Computed values

## NbSi<sub>3</sub>C<sub>4</sub> [P3m1, trigonal]
PET-MAD-S 1.6 (machine-learned potential) results
E<sub>form</sub>: -0.15 eV/atom

## LiBr, ultrathin sheet
PBEsol results
ionization potential: 7.33 eV

## Pb<sub>5</sub>SnSi<sub>2</sub> [P3m1, trigonal], at 3 GPa
PBE results
theoretical bandgap energy: 0.00 eV

## CoCa<sub>2</sub>Te<sub>3</sub>O<sub>9</sub> [P-1, triclinic]
PBE+U results
maximum spin magnetic moment on a single atom: 2.720 μ_B

## AlB<sub>3</sub>P<sub>4</sub> [P-43m, cubic], uniaxial strain ∥ [111]: +1.5%
GW (G0W0 from PBEsol) results
theoretical bandgap energy: 1.42 eV

## HfO<sub>2</sub> [P3<sub>1</sub>21, trigonal]
rSCAN results
remark: doubtful: it includes the strain energy of another functional's geometry
E<sub>form</sub>: -3.53 eV/atom
experimental value: HfO2 (phase not stated): formation enthalpy = -1140 kJ/mol (293 K)

## zinc-blende CdTe, at 2 GPa
LDA results
m<sub>h</sub>* (harmonic average over directions): 0.152 mₑ
experimental value: CdTe (zincblende, F-43m) at ambient pressure: hole mass = 0.75 m_e (300 K)

## W<sub>2</sub>Se<sub>3</sub>S, ultrathin sheet
r2SCAN results
remark: doubtful
ionization potential: 5.31 eV

## Ge<sub>2</sub>Sb<sub>2</sub>Te<sub>5</sub> [Cm, monoclinic], uniaxial strain ∥ [001]: +1%
LAK results
theoretical bandgap energy: 0.00 eV
experimental value: unstrained Ge2Sb2Te5 (amorphous): optical gap = 0.7 eV (approximate)

## Co<sub>3</sub>IrSi<sub>4</sub> [R3, rhombohedral], uniaxial strain ∥ [0001]: -1%
GFN1-xTB (tight binding) results
lowest zone-center optical phonon frequency (negative if imaginary): 128.1 1/cm

## GeAs2S2Te2 [Imm2]
PBE results
ρ: 5.009 g/cm³
avg. NN distance r<sub>NN</sub>: 2.455 Å
cell length a: 5.493 Å
unit-cell parameter b: 5.723 Å
cell parameter along the c axis: 11.43 Å
mean first-shell distance at the As site: 2.809 Å

## ZnMgO<sub>2</sub> [Pmma, orthorhombic], +2% (100) biaxial strain
PBE+D3(BJ) results
strain energy: 6.098 meV atom⁻¹
direction-averaged in-plane stress σ<sub>ip</sub> (positive for tension): 4.261 GPa